Simulation summary

Compound; System; Theory; Remark; Migration energy Em (deepest site to the peak of the lowest-barrier path across the glass) [eV]
a-LaAlO3; one He atom, at one cell's bottleneck, in a ring of 3 Al, 1 La and 4 O atoms, centred 2.04 Å from the nearest atom of the undisturbed glass, closest contact He to O 2.20 Å; PBE0-D3(BJ) on r2SCAN+rVV10 geometries; "not checked against measurements; a learned potential made the glass; a lower site may be missing"; 0.86